{"compound": "monoclinic SrP₇", "space_group": "P2₁/c", "method": "r²SCAN", "electron effective mass m* [mₑ]": 0.92}
{"compound": "orthorhombic Pd₅Au₆Zn", "space_group": "Cmmm", "method": "r²SCAN", "perceptual lightness L*": 80, "color coordinate a*": 2, "b* (CIELAB color)": 4, "CIE 1976 a,b chroma": 5}